gaseous CHF2Cl, name: chlorodifluoromethane
functional: CCSD(T)//ωB97X-D3(BJ)
remark: not checked against measurements; not a one-electron transition, so may not be a spectrum's first strong band
VDE (anion optimizes to a loose complex of fragments): 4.13 eV

gaseous BMe2(AsH3), name: (arsine)dimethylboron
functional: PBE0-D3(BJ)//ωB97X-D3(BJ)
remark: not checked against measurements
anion vertical detachment energy (after anion rearrangement): 3.06 eV

gaseous SiMe3(NCO), name: (isocyanato)trimethylsilane
functional: B2GP-PLYP-D3(BJ)//ωB97X-D3(BJ)
remark: not checked against measurements; the ion is at best metastable
vertical detachment energy of the anion: 1.02 eV

gaseous Mo(NtBu), name: (tert-butylimido)molybdenum
functional: r2SCAN-D4//ωB97X-D3(BJ)
remark: not checked against measurements
vertical detachment energy of the anion: 0.64 eV